Within HSE, Ca24Hf3IrO32 (Pm-3m) is found to have a theoretical E_g of 1.96 eV. Within HSE, erbium stannate pyrochlore (remark: 4f levels left out) is found to have a theoretical E_g of 4.52 eV. Within G0W0 with spin-orbit coupling, rhombohedral calcium zirconium borate (R3̄, rhombohedral) is found to have a theoretical E_g of 7.49 eV. monoclinic In₂CrTe₄ (C2/m, monoclinic) was studied in HSE06+D3, where its theoretical E_g equals 0.00 eV. tetragonal ordered BeSn₀.₅Ge₀.₅As₂ (I4̄, tetragonal) was studied in HSE, where its theoretical E_g equals 1.30 eV. monoclinic Y₄Ge₅Si₂ (P2/m, monoclinic) was studied in r²SCAN, where its theoretical E_g equals 0.00 eV. Within HSE, Cu2CdGeTeSe3 (Cm) is found to have a theoretical E_g of 0.75 eV. Within DD-r2SCANH with spin-orbit coupling, beta-tantalum oxynitride (P2₁/c, monoclinic) is found to have a theoretical E_g of 3.24 eV. In the lab, it shows a band gap of 2.5 eV (approximate value). Within r2SCANh, orthorhombic ordered Mg₂.₅Zn₀.₅N₂ (Pmmn, orthorhombic) is found to have a theoretical E_g of 2.10 eV. rhombohedral CdGa₄Sb₄S (R3m, rhombohedral) was studied in HSE06 with spin-orbit coupling, where its theoretical E_g equals 0.52 eV. Within HSE, orthorhombic BiSnO₂Br (Cmcm, orthorhombic) is found to have a theoretical E_g of 1.79 eV. Within HSE, triclinic FeSb₃C₈N₈H₂₀F₂₄ (P1, triclinic) is found to have a theoretical E_g of 3.72 eV. tetragonal Ba₄TiNb₉O₁₈ (P4/mmm, tetragonal) was studied in r²SCAN, where its theoretical E_g equals 0.00 eV. Mg32Rh31PbSi32 (Cm) was studied in r²SCAN, where its theoretical E_g equals 0.00 eV. 1T-Sc₂CCl₂ was studied in r2SCAN+rVV10, where its theoretical E_g equals 1.09 eV. hexagonal Hf₂AgN (P6₃/mmc, hexagonal) was studied in HSE, where its theoretical E_g equals 0.00 eV. monoclinic Cu₂ZnSiTeS₃ (Cm, monoclinic) was studied in HSE06+D3, where its theoretical E_g equals 1.98 eV. Within r2SCAN+rVV10, monoclinic Na₂HfSe₃ (C2/m, monoclinic) is found to have a theoretical E_g of 1.93 eV. K3VO4 (I-42m) was studied in HSE, where its theoretical E_g equals 5.19 eV. 2H-copper scandium oxide (P6₃/mmc, hexagonal) was studied in r2SCANh, where its theoretical E_g equals 3.36 eV. Experimentally, CuScO2 (phase not stated) has an optical gap of 3.3 eV. tetragonal Sr₅Ag₂O₈ (I4/mmm, tetragonal) was studied in HSE, where its theoretical E_g equals 2.32 eV. Within HSE, trigonal Bi₂Ge₂Se₅ (P3̄m1, trigonal) is found to have a theoretical E_g of 0.79 eV. tetragonal Nb₅Cu₄Si₄ (I4/m, tetragonal) was studied in r²SCAN, where its theoretical E_g equals 0.00 eV. Within r2SCAN0, TlSr23Zr4O32 (Cmmm) is found to have a theoretical E_g of 1.67 eV. orthorhombic indium vanadate was studied in DD-r2SCANH with spin-orbit coupling, where its theoretical E_g equals 5.88 eV. Cs2CeO3 (Cmc21) was studied in HSE, where its theoretical E_g equals 4.05 eV. Within HSE, triclinic Hf₁₅MoO₃₂ (P1, triclinic) is found to have a theoretical E_g of 3.25 eV. Within HSE, monoclinic gallium(III) telluride (Cc, monoclinic) is found to have a theoretical E_g of 1.35 eV. When Ga2Te3 (sphalerite, F-43m) is measured, the band gap is 1.35 eV (298 K). triclinic Zr₇Ta₈GaC₁₆ (P1̄, triclinic) was studied in r²SCAN, where its theoretical E_g equals 0.00 eV. Ba8Ge7O21(SO3) (P1) was studied in HSE, where its theoretical E_g equals 4.71 eV. Within HSE, rhombohedral MnZrO₃ (R3̄, rhombohedral) is found to have a theoretical E_g of 4.68 eV. monoclinic La₂FeGaO₆ (P2₁/c, monoclinic) was studied in HSE, where its theoretical E_g equals 3.44 eV.